[r2SCAN] fluorite-type Al2Cu, neutral Al monovacancy (V_Al), 24-atom cell: density of states within about 0.4 eV of the Fermi energy = 0.321 states/eV per atom